Relaxed structures from a DFT study of interstitial C near the interface of SiO2 on 4H-SiC(1-100)

They can include metastable forms and reference structures, such as a clean host or a free molecule. Learned potentials proposed many of the starting structures, and made any amorphous part.

A periodic cell (C81H4O69Si112, charge -2), relaxed in r2SCAN:
266
Lattice="12.3112 0 0 0 10.0772 0 -0.1149 0.7693 25.09" pbc="T T T"
C 4.746 7.166 0.03
C 1.552 7.132 0.227
H 3.096 9.98 0.176
C 7.812 7.032 0.295
C 10.767 6.986 0.332
Si 7.76 5.118 0.382
Si 10.773 5.095 0.392
Si 1.52 5.227 0.365
Si 3.071 2.819 1.116
C 6.141 4.562 1.1
Si 3.167 7.644 1.07
Si 0.017 7.712 1.139
Si 6.208 7.736 1.057
Si 0.032 2.621 1.187
Si 6.147 2.703 1.15
C -0.006 4.502 1.22
C 2.974 4.612 1.239
Si 9.274 7.729 1.22
C 3.108 9.551 1.189
C 6.222 9.629 1.163
C 9.246 9.622 1.21
C 12.282 9.59 1.203
Si 9.247 2.669 1.281
C 9.26 4.504 1.292
Si 1.559 0.142 2.03
Si 4.636 0.18 2.008
C 1.577 2.026 2.035
C 4.595 2.079 2.006
Si 7.708 0.167 2.097
Si 10.78 0.153 2.112
C 10.802 2.038 2.119
C 7.681 2.057 2.092
Si 3.07 5.2 2.91
Si 6.106 5.199 2.858
C 0.003 7.069 2.93
C 3.101 7.098 2.907
C 6.168 7.1 2.874
Si 0.005 5.163 2.972
Si 9.239 5.184 3.001
C 9.252 7.084 2.984
Si 1.553 2.682 3.807
Si 4.603 2.691 3.786
Si 7.684 2.692 3.838
C 4.606 4.573 3.825
C 7.663 4.579 3.835
Si 1.558 7.71 3.795
Si 4.628 7.725 3.777
Si 7.691 7.711 3.812
Si 10.791 7.706 3.843
C 1.541 9.598 3.826
C 4.63 9.617 3.808
Si 10.788 2.678 3.862
C 1.536 4.569 3.884
C 10.777 4.564 3.89
C 7.703 9.599 3.86
C 10.778 9.592 3.875
Si 0.014 0.159 4.721
Si 3.084 0.162 4.689
Si 6.154 0.168 4.702
Si 9.238 0.161 4.734
C 0.015 2.053 4.736
C 3.079 2.056 4.71
C 6.144 2.059 4.704
C 9.234 2.058 4.739
Si 1.53 5.2 5.626
Si 4.608 5.205 5.579
Si 7.677 5.206 5.596
Si 10.774 5.203 5.633
C 1.539 7.097 5.608
C 4.622 7.104 5.584
C 7.693 7.099 5.605
C 10.78 7.095 5.63
Si -0.002 2.69 6.493
Si 3.071 2.689 6.467
Si 6.148 2.689 6.459
Si 9.235 2.691 6.499
C -0.013 4.578 6.54
C 3.078 4.578 6.515
C 6.139 4.576 6.486
C 9.226 4.58 6.51
Si 0.003 7.724 6.502
Si 3.083 7.723 6.475
Si 6.156 7.728 6.471
Si 9.234 7.726 6.49
C 0.001 9.611 6.508
C 3.075 9.613 6.484
C 6.157 9.616 6.487
C 9.239 9.614 6.514
C 4.614 2.063 7.34
Si 4.615 10.245 7.349
C 1.528 2.064 7.374
C 7.687 2.067 7.369
C 10.777 2.073 7.411
Si 1.537 10.248 7.371
Si 7.695 10.25 7.369
Si 10.777 10.252 7.391
Si 6.141 5.213 8.24
Si -0.026 5.213 8.299
Si 3.076 5.21 8.284
Si 9.226 5.216 8.274
C -0.013 7.107 8.302
C 3.082 7.106 8.278
C 6.165 7.105 8.254
C 9.232 7.11 8.28
Si 1.513 2.689 9.13
Si 4.616 2.696 9.083
Si 7.683 2.7 9.127
C 7.673 4.587 9.119
Si 4.641 7.723 9.141
C 4.619 9.607 9.126
Si 10.772 2.706 9.19
C 1.515 4.578 9.168
C 4.629 4.585 9.184
C 10.744 4.597 9.233
Si 1.537 7.734 9.155
Si 7.695 7.739 9.152
Si 10.752 7.74 9.183
C 1.526 9.621 9.159
C 7.699 9.625 9.152
C 10.775 9.629 9.177
C 3.078 2.041 9.927
C 6.129 2.064 9.975
C 9.215 2.076 10.035
Si 3.085 10.221 10.003
Si 6.148 10.258 9.996
Si 9.235 10.269 10.042
C 0.007 2.091 10.114
Si -0.005 10.264 10.07
Si 1.505 5.231 10.921
Si 7.662 5.231 10.859
C 1.538 7.122 10.942
C 4.681 7.11 10.936
C 7.697 7.13 10.944
Si 4.665 5.216 10.987
Si 10.732 5.255 11.029
C 10.729 7.147 11.001
Si 3.058 2.7 11.617
Si 6.084 2.675 11.723
Si 9.224 2.689 11.803
C 3.052 4.587 11.757
C 9.133 4.565 11.801
Si 3.128 7.696 11.778
Si -0.013 7.761 11.811
Si 6.189 7.799 11.83
C 3.094 9.568 11.791
C 6.152 9.674 11.77
C 9.235 9.693 11.835
Si 0.003 2.755 11.921
C 6.219 4.548 11.877
C -0.025 4.648 11.928
Si 9.193 7.815 11.873
C -0.008 9.624 11.863
C 1.628 2.054 12.642
C 4.532 2.09 12.611
C 7.62 2.118 12.645
Si 1.575 10.229 12.649
C 10.754 2.089 12.715
Si 4.605 10.275 12.657
Si 7.665 10.33 12.671
Si 10.778 10.294 12.769
O 8.7 4.941 13.176
O 3.298 6.928 13.238
O -0.056 7.104 13.318
Si 7.153 4.448 13.548
Si 3.001 5.338 13.456
O 6.395 7.489 13.461
O 8.99 7.562 13.508
Si 0.095 5.501 13.606
H 10.69 2.467 13.745
O 7.318 2.832 13.904
O 2.132 2.506 13.955
Si 3.772 2.777 14.139
H 4.631 9.817 14.064
O 1.573 5.25 14.202
O 1.687 9.715 14.171
O 7.626 9.721 14.186
O 4.008 4.407 14.337
Si 7.669 8.09 14.327
O 10.836 9.829 14.337
O 11.378 5.055 14.762
O 6.627 5.117 14.892
O 4.194 2.12 15.528
Si 1.745 9.05 15.626
O 2.794 7.812 15.704
O 7.649 7.817 15.916
Si 11.187 9.447 15.873
O 0.235 8.559 15.967
Si 11.271 4.721 16.343
Si 6.066 5.219 16.407
O 10.92 3.147 16.495
O 5.04 6.481 16.456
O 9.955 8.704 16.561
O 2.262 10.215 16.632
O 11.49 0.675 16.75
Si 3.94 7.587 16.841
Si 4.135 2.901 16.951
O 5.413 3.863 17.003
O 10.05 5.561 16.957
O 2.872 3.899 17.11
O 0.376 4.978 17.123
Si 8.504 8.41 17.205
O 4.553 9.09 17.151
O 7.359 5.351 17.312
Si 11.612 2.07 17.49
O 0.845 2.479 17.737
Si 3.485 10.227 17.704
O 7.782 9.736 17.837
Si 1.446 3.981 17.859
O 4.097 1.633 17.967
Si 8.783 5.62 17.976
O 3.124 7.149 18.171
O 8.684 7.224 18.318
O 10.924 2.097 18.934
O 8.982 4.423 19.052
O 2.892 9.668 19.099
O 1.687 4.398 19.391
Si 7.926 10.331 19.384
Si 3.103 8.1 19.497
O 7.816 1.911 19.596
O 9.455 9.838 19.649
O 4.579 7.992 20.088
Si 8.453 3.364 20.212
O 6.805 9.522 20.265
O 1.852 7.638 20.358
Si 11.117 2.186 20.549
O 11.5 8.187 20.462
O 6.792 6.851 20.766
Si 10.479 9.415 20.83
Si 1.063 4.366 20.896
Si 5.969 8.233 20.869
O 0.047 3.11 20.977
O 11.355 0.684 21.11
O 9.738 2.849 21.067
O 0.233 5.758 21.082
Si 0.451 7.365 21.11
O 7.556 4.32 21.159
Si 7.376 5.809 21.921
O 2.272 4.126 21.951
O 9.464 9.028 22.006
O 8.889 6.492 22.227
O 5.51 8.464 22.386
O 0.633 7.899 22.599
Si 9.191 7.847 23.07
O 2.982 8.986 23.089
Si 2.628 4.53 23.498
C 6.48 5.676 23.462
O 3.821 5.612 23.579
Si 4.542 8.979 23.566
Si 1.47 8.768 23.659
O 0.813 10.28 23.699
O 5.018 10.547 23.711
O 10.541 0.808 23.913
O 7.706 0.917 23.879
O 1.283 5.314 23.966
O 10.548 7.982 23.98
O 7.928 8.278 24.013
O 7.724 5.05 24.095
H 10.626 5.404 24.081
O 2.908 3.283 24.544
Si 12.028 1.004 24.587
Si 6.223 1.122 24.568
Si 9.128 1.179 24.635
Si 5.093 6.057 24.573
O -0.066 2.621 24.792
O 6.005 2.718 24.775
O 9.195 2.788 24.878

A periodic cell (C81H4O69Si112, charge -2), relaxed in r2SCAN:
266
Lattice="12.3112 0 0 0 10.0772 0 -0.1149 0.7693 25.09" pbc="T T T"
C 4.647 7.173 0.141
Si 7.659 5.193 0.241
C 7.792 7.102 0.207
C 1.525 7.153 0.232
H 3.067 10.011 0.173
Si 1.544 5.253 0.308
Si 10.791 5.144 0.375
C 10.773 7.037 0.385
Si 6.145 7.787 0.996
Si 3.065 2.746 1.109
C 3.101 4.591 1.137
Si 3.147 7.717 1.079
C 6.165 9.743 1.068
Si 0.021 2.644 1.175
C 0.03 4.531 1.196
C 9.207 4.56 1.164
C 6.203 4.698 1.246
Si 0.014 7.744 1.178
Si 9.236 7.777 1.194
C 3.067 9.613 1.2
C 12.255 9.623 1.198
C 9.208 9.674 1.174
Si 9.218 2.722 1.251
Si 6.149 2.838 1.297
Si 1.529 0.18 2.036
Si 4.617 0.222 2.009
Si 7.661 0.223 2.048
C 1.551 2.06 2.049
Si 10.744 0.193 2.092
C 4.567 2.088 2.085
C 7.696 2.099 2.116
C 10.777 2.086 2.094
Si 3.111 5.229 2.882
Si 9.208 5.23 2.934
Si 6.141 5.307 2.935
C 3.091 7.125 2.903
C 6.171 7.197 2.879
Si 0.012 5.197 2.953
C 0.003 7.1 2.95
C 9.23 7.13 2.957
Si 1.544 2.707 3.813
Si 4.588 2.72 3.82
Si 10.772 2.713 3.846
C 1.557 4.596 3.836
C 4.613 4.616 3.838
C 10.761 4.601 3.839
Si 1.556 7.736 3.806
Si 10.774 7.739 3.831
Si 4.623 7.769 3.778
Si 7.682 7.773 3.809
C 1.527 9.627 3.829
C 4.615 9.648 3.811
C 7.687 9.653 3.833
Si 7.683 2.734 3.854
C 7.682 4.628 3.852
C 10.758 9.629 3.859
Si -0.004 0.188 4.715
Si 3.073 0.196 4.692
Si 6.142 0.201 4.699
Si 9.221 0.201 4.722
C -0.002 2.085 4.727
C 3.058 2.09 4.735
C 6.139 2.095 4.715
C 9.233 2.097 4.746
Si 1.538 5.225 5.604
Si 4.6 5.237 5.592
Si 7.688 5.243 5.606
Si 10.762 5.232 5.604
C 1.535 7.121 5.612
C 4.615 7.133 5.588
C 7.689 7.138 5.604
C 10.766 7.124 5.619
Si -0.012 2.713 6.489
Si 3.055 2.714 6.485
Si 6.144 2.717 6.467
Si 9.232 2.718 6.505
C -0.017 4.602 6.51
C 3.07 4.602 6.52
C 6.14 4.605 6.487
C 9.231 4.607 6.512
Si -0.007 7.746 6.497
Si 3.077 7.747 6.481
Si 6.149 7.756 6.473
Si 9.226 7.755 6.49
C -0.012 9.635 6.505
C 3.064 9.637 6.489
C 6.149 9.643 6.489
C 9.229 9.643 6.507
C 4.606 2.086 7.346
C 1.511 2.085 7.383
C 7.683 2.089 7.374
C 10.772 2.096 7.417
Si 1.524 10.268 7.376
Si 4.605 10.268 7.355
Si 7.687 10.273 7.371
Si 10.768 10.274 7.393
Si 6.136 5.232 8.243
Si -0.031 5.23 8.285
Si 3.067 5.228 8.289
Si 9.226 5.236 8.276
C -0.022 7.124 8.298
C 3.075 7.123 8.284
C 6.158 7.125 8.258
C 9.226 7.13 8.281
Si 1.499 2.703 9.138
Si 4.607 2.71 9.089
Si 7.679 2.714 9.132
C 7.67 4.602 9.119
Si 4.634 7.737 9.147
C 4.609 9.621 9.135
Si 10.767 2.72 9.196
C 1.503 4.593 9.169
C 4.622 4.599 9.188
C 10.744 4.612 9.231
Si 1.528 7.747 9.158
Si 7.688 7.754 9.156
Si 10.746 7.754 9.186
C 1.514 9.634 9.167
C 7.693 9.639 9.155
C 10.769 9.644 9.184
C 3.065 2.05 9.93
C 6.123 2.074 9.976
C 9.21 2.085 10.04
Si 3.072 10.23 10.015
Si 6.141 10.267 10.001
Si 9.228 10.278 10.049
C -0.002 2.103 10.129
Si -0.011 10.277 10.086
Si 1.493 5.238 10.926
Si 7.658 5.238 10.859
C 1.529 7.129 10.944
C 4.673 7.116 10.944
Si 4.657 5.222 10.992
Si 10.729 5.261 11.03
C 7.691 7.136 10.95
C 10.723 7.154 11.006
Si 3.045 2.702 11.62
Si 6.078 2.678 11.723
Si 9.22 2.688 11.808
C 3.041 4.588 11.762
C 9.131 4.566 11.798
Si 3.118 7.697 11.786
Si -0.018 7.768 11.815
Si 6.182 7.801 11.839
C 3.081 9.569 11.81
C 6.147 9.676 11.775
C 9.227 9.694 11.844
Si -0.007 2.757 11.939
C 6.216 4.551 11.878
C -0.037 4.653 11.944
Si 9.185 7.818 11.882
C -0.012 9.63 11.888
C 4.525 2.09 12.604
C 7.613 2.115 12.647
C 1.62 2.052 12.659
C 10.744 2.086 12.735
Si 1.571 10.226 12.693
Si 4.6 10.276 12.662
Si 7.657 10.326 12.683
Si 10.765 10.288 12.79
O 8.703 4.939 13.176
O 3.285 6.921 13.243
O -0.053 7.114 13.323
Si 7.158 4.442 13.539
Si 2.989 5.33 13.464
O 6.388 7.489 13.473
O 8.98 7.56 13.519
Si 0.084 5.515 13.62
H 10.675 2.469 13.763
O 7.316 2.829 13.905
O 2.129 2.518 13.965
Si 3.773 2.769 14.133
H 4.635 9.822 14.069
O 1.561 5.244 14.214
O 1.697 9.736 14.235
O 7.617 9.715 14.201
O 4.004 4.398 14.343
Si 7.66 8.084 14.346
O 10.8 9.795 14.357
O 11.356 5.117 14.792
O 6.645 5.101 14.89
O 4.208 2.061 15.495
O 2.772 7.746 15.711
Si 1.73 8.995 15.666
O 7.646 7.795 15.938
Si 11.166 9.384 15.882
O 0.212 8.487 15.954
Si 11.287 4.67 16.343
O 11.003 3.075 16.379
Si 6.069 5.158 16.396
O 5.042 6.413 16.43
O 9.935 8.671 16.619
O 11.526 0.603 16.752
Si 3.954 7.528 16.812
O 2.239 10.08 16.772
Si 4.154 2.824 16.922
O 2.888 3.823 17.044
O 5.428 3.791 16.982
O 0.396 4.924 17.116
O 10.055 5.394 17.078
O 4.591 9.026 17.079
O 7.355 5.279 17.317
Si 8.487 8.33 17.262
Si 11.642 2.023 17.432
O 0.865 2.428 17.744
Si 3.553 10.131 17.739
Si 1.483 3.927 17.822
O 4.122 1.563 17.944
Si 8.753 5.5 18.043
O 7.73 9.599 17.98
O 3.191 7.095 18.175
O 8.678 7.116 18.354
O 10.892 2.107 18.848
O 8.839 4.317 19.163
O 3.175 9.557 19.203
O 1.794 4.374 19.333
Si 3.325 7.966 19.546
Si 7.967 10.157 19.534
O 9.547 9.754 19.618
O 7.82 1.746 19.8
O 4.842 7.702 20.021
Si 8.504 3.206 20.349
O 11.687 8.144 20.3
Si 11.21 2.121 20.445
O 2.078 7.551 20.454
O 6.972 9.255 20.494
Si 10.669 9.354 20.719
O 0.1 3.094 20.836
Si 1.123 4.334 20.813
O 11.557 10.698 20.938
O 0.322 5.734 21.01
Si 6.092 7.944 21.034
O 9.853 2.7 21.085
O 7.001 6.599 21.122
Si 0.591 7.333 21.06
O 7.811 4.161 21.485
O 2.264 4.034 21.914
O 9.719 9.019 21.961
Si 7.863 5.665 22.159
O 9.297 6.482 22.262
O 0.592 7.902 22.549
O 5.398 7.994 22.467
Si 9.403 7.912 23.072
O 2.939 8.875 23.073
Si 2.579 4.449 23.453
O 3.858 5.441 23.544
O 5.128 10.205 23.497
Si 4.486 8.712 23.596
Si 1.426 8.752 23.643
O 7.46 5.602 23.72
O 0.772 10.272 23.683
O 7.65 1.028 23.841
O 10.5 0.877 23.889
O 1.302 5.364 23.9
O 8.034 8.295 23.895
O 5.354 2.527 23.954
H 10.701 5.498 24.052
O 10.681 8.117 24.052
Si 6.071 1.101 24.346
Si 11.995 1.018 24.571
Si 9.074 1.244 24.602
O 2.706 3.219 24.553
C 5.616 3.709 24.672
O -0.094 2.638 24.785
O 9.137 2.861 24.837
Si 4.669 5.33 25.039

A periodic cell (C81H4O69Si112, charge -1, net moment 1 μB), relaxed in r2SCAN:
266
Lattice="12.3112 0 0 0 10.0772 0 -0.1149 0.7693 25.09" pbc="T T T"
Si 7.62 5.179 0.191
Si 4.543 5.29 0.193
C 7.761 7.089 0.204
C 1.491 7.174 0.245
C 4.606 7.189 0.178
H 3.041 10.022 0.187
Si 1.495 5.282 0.312
Si 10.754 5.149 0.355
C 10.747 7.04 0.38
Si 6.147 2.606 1.03
C 6.085 4.573 1.045
Si 6.166 7.834 1.038
Si 3.053 2.783 1.122
C 9.159 4.552 1.134
Si 3.061 7.763 1.136
C 6.161 9.709 1.143
Si -0.003 2.65 1.162
Si 9.198 2.705 1.242
C -0.003 4.537 1.176
C 3.044 4.675 1.194
Si 9.216 7.771 1.2
Si 12.288 7.76 1.189
C 3.041 9.626 1.211
C 12.239 9.638 1.202
C 9.203 9.658 1.194
Si 1.506 0.196 2.044
Si 4.608 0.204 2.014
C 1.543 2.09 2.031
C 4.566 2.098 1.991
Si 7.656 0.197 2.077
Si 10.727 0.19 2.102
C 7.672 2.084 2.091
C 10.761 2.086 2.083
C 6.158 7.129 2.849
Si 6.119 5.215 2.851
Si 9.186 5.219 2.917
Si 12.291 5.202 2.949
Si 3.056 5.252 2.949
C 3.059 7.14 2.928
C 9.215 7.115 2.953
C 12.293 7.104 2.951
Si 1.527 2.709 3.814
Si 4.593 2.711 3.771
Si 7.661 2.71 3.823
Si 10.752 2.707 3.84
C 1.519 4.599 3.846
C 4.597 4.603 3.804
C 7.651 4.6 3.803
C 10.736 4.596 3.821
Si 7.666 7.745 3.808
Si 10.753 7.738 3.838
Si 1.522 7.751 3.826
Si 4.616 7.759 3.778
C 1.505 9.639 3.83
C 4.598 9.644 3.812
C 7.676 9.629 3.85
C 10.744 9.626 3.863
Si 3.058 0.19 4.696
Si 6.131 0.19 4.702
Si 9.206 0.188 4.733
Si 12.287 0.189 4.725
C -0.017 2.086 4.717
C 3.059 2.086 4.698
C 6.122 2.084 4.692
C 9.213 2.086 4.73
Si 1.512 5.229 5.615
Si 4.598 5.229 5.575
Si 7.664 5.231 5.58
Si 10.742 5.229 5.596
C 1.517 7.124 5.615
C 4.605 7.126 5.575
C 7.674 7.122 5.594
C 10.752 7.12 5.616
Si -0.027 2.711 6.486
Si 3.052 2.709 6.465
Si 6.13 2.707 6.453
Si 9.216 2.71 6.494
C 3.06 4.6 6.496
C 6.127 4.595 6.468
C 9.209 4.6 6.487
C 12.274 4.601 6.503
Si -0.026 7.747 6.504
Si 3.066 7.746 6.48
Si 6.139 7.749 6.471
Si 9.211 7.748 6.49
C -0.025 9.635 6.505
C 3.052 9.635 6.484
C 6.136 9.636 6.485
C 9.218 9.636 6.51
C 4.595 2.082 7.332
C 1.505 2.084 7.363
C 7.669 2.084 7.36
C 10.758 2.093 7.406
Si 1.513 10.267 7.376
Si 4.595 10.263 7.354
Si 7.675 10.268 7.372
Si 10.755 10.271 7.398
Si 6.128 5.228 8.233
C 6.149 7.121 8.249
Si 3.06 5.226 8.279
Si 9.212 5.233 8.263
Si 12.267 5.23 8.283
C -0.033 7.123 8.295
C 3.067 7.122 8.275
C 9.215 7.126 8.274
Si 1.494 2.702 9.129
Si 4.599 2.709 9.081
Si 7.668 2.712 9.123
C 7.66 4.6 9.104
Si 4.627 7.736 9.144
C 4.601 9.62 9.128
Si 10.757 2.718 9.19
C 1.495 4.593 9.154
C 4.613 4.598 9.172
C 10.732 4.61 9.217
Si 1.519 7.748 9.156
Si 7.679 7.753 9.154
Si 10.734 7.753 9.187
C 1.506 9.634 9.162
C 7.684 9.638 9.151
C 10.761 9.642 9.183
C 3.058 2.052 9.921
C 6.114 2.075 9.967
C 9.201 2.084 10.03
Si 3.065 10.231 10.012
Si 6.133 10.268 9.998
C -0.009 2.103 10.116
Si -0.019 10.276 10.088
Si 9.22 10.278 10.05
Si 7.651 5.239 10.849
Si 1.488 5.24 10.919
C 1.523 7.131 10.938
C 4.668 7.118 10.937
C 7.685 7.138 10.945
Si 4.652 5.224 10.983
Si 10.722 5.263 11.021
C 10.716 7.155 11.002
Si 3.04 2.704 11.617
Si 6.072 2.681 11.717
Si 9.213 2.691 11.8
C 3.038 4.592 11.751
C 9.125 4.567 11.783
Si 3.114 7.702 11.781
Si -0.025 7.769 11.815
Si 6.177 7.805 11.837
C 3.078 9.573 11.802
C 6.141 9.68 11.77
C 9.224 9.698 11.845
Si -0.01 2.759 11.931
C 6.21 4.554 11.865
C -0.041 4.654 11.931
Si 9.179 7.821 11.882
C -0.016 9.631 11.889
C 4.52 2.094 12.599
C 7.607 2.121 12.639
C 1.616 2.053 12.656
C 10.739 2.092 12.723
Si 1.571 10.226 12.693
Si 4.595 10.28 12.659
Si 7.652 10.333 12.679
Si 10.764 10.296 12.794
O 8.7 4.949 13.157
O 3.282 6.931 13.24
O 12.246 7.11 13.32
Si 7.155 4.453 13.529
Si 2.991 5.339 13.457
O 6.385 7.5 13.469
O 8.977 7.568 13.518
Si 0.084 5.51 13.614
H 10.671 2.482 13.748
O 7.312 2.84 13.894
O 2.126 2.524 13.959
Si 3.77 2.778 14.132
H 4.629 9.825 14.065
O 1.563 5.248 14.201
O 1.72 9.72 14.227
O 7.612 9.726 14.197
O 4.007 4.407 14.332
Si 7.657 8.096 14.345
O 10.819 9.829 14.368
O 11.374 5.09 14.791
O 6.649 5.127 14.873
O 4.203 2.084 15.5
Si 1.754 9.006 15.673
O 2.786 7.748 15.755
O 7.649 7.82 15.939
Si 11.182 9.418 15.897
O 0.229 8.524 15.968
Si 11.319 4.694 16.358
Si 6.102 5.176 16.391
O 11.003 3.108 16.452
O 5.07 6.427 16.453
O 9.949 8.687 16.61
O 11.517 0.629 16.794
Si 3.984 7.542 16.844
O 2.27 10.111 16.755
Si 4.186 2.853 16.927
O 5.476 3.8 16.968
O 2.942 3.876 17.082
O 0.436 4.947 17.12
O 10.106 5.474 17.067
O 4.615 9.045 17.1
O 7.406 5.291 17.287
Si 8.5 8.364 17.252
Si 11.687 2.049 17.469
O 0.926 2.444 17.704
Si 3.574 10.164 17.733
Si 1.519 3.95 17.829
O 4.154 1.589 17.945
Si 8.796 5.546 18.019
O 7.767 9.651 17.964
O 3.26 7.115 18.233
O 8.678 7.155 18.354
O 11.021 2.153 18.926
O 8.91 4.366 19.138
O 3.167 9.605 19.198
O 1.789 4.368 19.359
Si 8.008 10.227 19.504
Si 3.326 8.028 19.578
O 9.584 9.813 19.619
O 7.886 1.811 19.762
O 4.808 7.805 20.167
Si 8.556 3.266 20.319
O 11.685 8.183 20.332
Si 11.274 2.176 20.531
O 2.067 7.611 20.471
O 7.003 9.344 20.472
Si 10.668 9.397 20.743
Si 1.186 4.37 20.865
O 11.542 0.659 21.037
O 0.191 3.102 20.996
O 0.345 5.756 21.033
O 9.897 2.796 21.101
Si 0.588 7.358 21.07
Si 6.102 8.102 21.094
O 6.936 6.714 21.242
O 7.804 4.232 21.413
O 2.408 4.194 21.924
O 9.68 9.007 21.949
Si 7.809 5.685 22.16
O 9.251 6.462 22.339
O 4.92 3.248 22.424
O 0.589 7.899 22.576
O 5.493 8.378 22.552
C 5.732 2.502 22.822
Si 9.383 7.921 23.077
O 2.923 8.905 23.107
Si 2.789 4.51 23.47
O 7.328 5.482 23.706
Si 1.398 8.776 23.652
Si 4.456 8.923 23.652
O 0.761 10.293 23.69
O 4.087 5.485 23.76
O 10.484 0.875 23.904
O 7.626 0.959 23.923
O 1.477 5.399 23.911
O 8.008 8.266 23.904
O 4.875 10.465 23.858
H 10.696 5.504 24.034
O 10.662 8.139 24.052
Si 6.077 1.399 24.439
Si 11.977 1.032 24.572
Si 9.054 1.222 24.622
O 2.901 3.271 24.562
O -0.083 2.651 24.773
O 9.116 2.85 24.828
